{"compound": "bare (110) face of tungsten", "system": "reaction Hf(NMe2)4 → C8H23HfN4* + H* (by C-H scission; Hf(NMe2)4 = tetrakis(dimethylamido)hafnium) at a full inhibitor layer of aniline (bound by aniline → C6H6N* + ½ H2; 2.7 per nm²), less one molecule per cell,, surface cell area 1.48 nm²", "method": "r²SCAN+rVV10", "transition-state Bader charge of the reacting W atom [e]": 0.21, "transition-state Bader charge of the reacting C atom [e]": 0.17, "transition-state Bader charge of the reacting H atom [e]": -0.22}